DFT results

| compound | case | theory | remark | Si 2p core-level shift relative to the same atom in the defect-free structure [eV] |
|---|---|---|---|---|
| SiO$_2$-covered 4H-SiC(11$\bar{2}$0) | Si atom (bonded to 3 C at 1.89 to 1.94 Å and 1 Si at 2.43 Å; 1.5 Å from the defect's centre; 0.7 Å into the 4H-SiC from the interface) at an O vacancy (charge 0; 0.6 Å into the amorphous SiO2 from the interface) in a stack | r2SCAN ΔSCF on HSE06 geometries | atoms' shifts narrowly missed their lab check; one small model of the interface; the frozen core made Si's shifts 12% too large in test molecules | -0.67 |
| SiO2 on Si(111) | Si atom (bonded to 3 O at 1.61 to 1.63 Å and 1 Si at 2.48 Å; 1.2 Å from the defect's centre; 2.1 Å into the amorphous SiO2 from the interface) at an O vacancy (charge 0; 1.0 Å into the amorphous SiO2 from the interface) in a stack | r2SCAN ΔSCF on HSE06 geometries | atoms' shifts narrowly missed their lab check; one small model of the interface; the frozen core made Si's shifts 12% too large in test molecules | -0.76 |